DFT results

* vacant O site near the interface of orthorhombic-phase Hf0.5Zr0.5O2(100) on amorphous SiO2, interface 2 + 5.7 Å into o-Hf0.5Zr0.5O2, 2 hafnium + 1 zirconium neighbours: TASK (remark: one site in one model; a metastable level in HSE06; the same calculation in HSE06 missed its lab check) thermodynamic transition level (0/-1) with respect to the valence band maximum of orthorhombic Hf0.5Zr0.5O2 4.67 eV, thermodynamic transition level (-1/-2) with respect to the valence band maximum of orthorhombic Hf0.5Zr0.5O2 4.52 eV